Calculated properties

DFT (r2SCAN) gives rock-salt CaTe (space group Fm-3m) a density of 4.28 g/cc and an atomization energy per atom of 4.10 eV per atom. When it is measured, the density is 4.33 g/cm³ (B1) and the cohesive energy is 662 kJ/mol (heats of formation). DFT (r2SCAN) predicts that W2Co3P (space group P63/mmc) has a density of 13.74 g/cc, a ΔE vs. competing phases of 68 meV per atom, an atomization energy per atom of 5.74 eV per atom and a DOS(EF) of 0.79 per eV per atom. hybrid DFT (HSE06) predicts that orthorhombic PbTm2S4 (space group Pnma) has a density of 6.70 g/cc and a ΔE vs. competing phases of -3 meV per atom. r2SCAN+rVV10 predicts that monoclinic NaMnCl4 (space group P2/c) has a density of 2.65 g/cc, a ΔE vs. competing phases of 15 meV per atom and an atomization energy per atom of 3.28 eV per atom. DFT (r2SCAN) gives orthorhombic Ti2Ni3Cu3 (space group Pmm2) a density of 8.01 g/cc, a ΔE vs. competing phases of 32 meV per atom, an atomization energy per atom of 4.64 eV per atom and a DOS(EF) of 0.47 per eV per atom. optB86b-vdW predicts that rhombohedral Ge2Te3 (space group R-3m) has a density of 6.47 g/cc, a ΔE vs. competing phases of 46 meV per atom and a DOS(EF) of 0.60 per eV per atom. r2SCAN+rVV10 gives tetragonal Cs2PtI4 (space group P4/mmm) a density of 4.69 g/cc, a ΔE vs. competing phases of 68 meV per atom and an atomization energy per atom of 2.97 eV per atom. r2SCAN+rVV10 predicts that orthorhombic SiSeS (space group Ima2) has a density of 2.91 g/cc, a ΔE vs. competing phases of 18 meV per atom and an atomization energy per atom of 4.14 eV per atom. When SiSeS (phase not stated) is measured, the density is 2.67 g/cm³ (orthorhombic, shock-synthesised, X-ray density).